We ran DFT (PBEsol) on Pt3NiCo5 in P31m, no. 157 and found that its energy of mixing from Ni2Pt and Co2Pt in the P-3m1 structure is -3.030 meV/atom, its Poisson's ratio (Hill average) is 0.297, its longitudinal speed of sound in a polycrystal is 5.377 km/s, its transverse speed of sound in a polycrystal is 2.891 km/s and its elastic Debye temperature is 416.1 K.